triclinic MgV6O14(OH)2·2H2O (space group P1, no. 1) by r2SCAN+U => ΔHf -2.0 eV atom⁻¹
KDySiSe4 (space group P21) by r2SCAN+rVV10 => ΔHf -1.4 eV atom⁻¹
Y2MgAu (space group P4/mmm) by r2SCAN meta-GGA => ΔHf -0.5 eV atom⁻¹
trigonal AuNb2Te4 (space group P3m1, no. 156) by r2SCAN+rVV10 => ΔHf -0.4 eV atom⁻¹
tetragonal Sr2MnRh4Sb3 (space group P-4m2, no. 115) by r2SCAN meta-GGA => ΔHf -0.8 eV atom⁻¹
monoclinic MnPtPuO6 (space group C2/c, no. 15) by r2SCAN+U => ΔHf -1.9 eV atom⁻¹
monoclinic Mg2Pd2Pt3 (space group C2/m, no. 12) by r2SCAN meta-GGA => ΔHf -0.6 eV atom⁻¹
C4H5FO2 (space group P21/c) by r2SCAN+rVV10 => ΔHf -0.6 eV atom⁻¹
rhombohedral Na4GaCr3O8 (space group R-3m, no. 166) by r2SCAN+U => ΔHf -2.2 eV atom⁻¹
triclinic KBr4 (space group P-1, no. 2) by r2SCAN+rVV10 => ΔHf -0.8 eV atom⁻¹
rhombohedral La3Cu2Ga7 (space group R-3m, no. 166) by r2SCAN meta-GGA => ΔHf -0.6 eV atom⁻¹
triclinic C34H24F6MnN4O8 (space group P-1, no. 2) by r2SCAN+rVV10 => ΔHf -0.4 eV atom⁻¹